Computed values

With r2SCAN+rVV10, we obtain for SrMo₃Te₃(12-30) surface (P6₃/m, #176) a WF of 3.42 eV.
Calculations on Cu₂BeGeTe₄ (I-4, #82) with r2SCAN+rVV10 yield a computed E_gap of 0.18 eV.